1. Cr2TiTaN4 [Cm]: vdW-DF-cx (remark: doubtful: it includes the strain energy of another functional's geometry) ΔHf -1.28 eV/atom
2. Cd6SSeTe4 [Cm]: vdW-DF2 ΔHf -0.43 eV/atom
3. Cd4Pb3S6Se [R3m]: GGA-PBEsol ΔHf -0.46 eV/atom
4. Cr3Mo5 [Im-3m]: r²SCAN ΔHf 0.18 eV/atom
5. MgZrAu [P4/nmm]: GGA-PBEsol ΔHf -0.46 eV/atom
6. Ta4Mo3 [P6/mmm]: PET-MAD-S 1.6 (machine-learned potential) ΔHf -0.05 eV/atom
7. AlGaIn6N6Sb2 [Cm]: GGA-PBEsol ΔHf 0.04 eV/atom
8. MoCo4Cu [I422]: BEEF-vdW (remark: doubtful) ΔHf 0.53 eV/atom